Computed values

crystal; space group; method; net magnetization [μ_B/atom]; experiment
CuCr2S4 (copper chromium sulfide); Fd-3m, cubic; DFT-r2SCAN; 0.7; saturation moment per atom 0.654 μB (normal spinel)
BaTcBr6 (barium technetium bromide); C2/m, monoclinic; r²SCAN+rVV10; 0.0; -
Rb2RuOs3O12 (rubidium ruthenium osmium oxide); R-3m, rhombohedral; DFT-r2SCAN; 0.0; -
intermetallic ScFe6Ga6; Immm, orthorhombic; DFT-r2SCAN; 1.0; -
intermetallic FeCo2Zn; P4/mmm, tetragonal; DFT-r2SCAN; 0.0; -
Rb2NaCu2F7 (rubidium sodium copper fluoride); I4/mmm, tetragonal; DFT-r2SCAN; 0.0; -
intermetallic Ca2Ni3IrSn4; P-4m2, tetragonal; DFT-r2SCAN; 0.0; -
Am3Mn2Sb3O14; R-3m, rhombohedral; r²SCAN+U; 0.8; -
KNa2NpCl6 (potassium sodium neptunium chloride); R3, rhombohedral; r²SCAN+rVV10; 0.4; -
V4ZnAsN2; P-6m2; DFT-r2SCAN; 0.0; -
Cs2KPuO5 (cesium potassium plutonium oxide); Immm, orthorhombic; r²SCAN+U; 0.0; -
Y2Fe2CP2; C2/m; DFT-r2SCAN; 0.0; -
MoPt6Cu; P4/mmm; DFT-r2SCAN; 0.0; -
RbEuCl3 (rubidium europium chloride); R3c, rhombohedral; r²SCAN+rVV10; 1.4; -
intermetallic V8CrAl2; C2/m, monoclinic; DFT-r2SCAN; 0.0; -
intermetallic MnCo4Ga3; R-3m, rhombohedral; DFT-r2SCAN; 0.0; -
intermetallic Pd2Pt3Cu; P-3m1, trigonal; DFT-r2SCAN; 0.2; -
Ta3VGa2C2; P3m1; DFT-r2SCAN; 0.0; -
Pa4PSe2S; P2/m; DFT-r2SCAN; 0.3; -
CeYbCuTe3; Cmcm; r²SCAN+rVV10; 0.0; -
intermetallic GdCu6; Pnma, orthorhombic; DFT-r2SCAN; 0.0; -
Ce2Fe17N3; R-3m; DFT-r2SCAN; 2.0; -
LiIn2NpCl6 (lithium indium neptunium chloride); C2/m, monoclinic; r²SCAN+U; 0.4; -
Tl3Bi3NpSe8 (thallium bismuth neptunium selenide); R-3m, rhombohedral; r²SCAN+rVV10; 0.0; -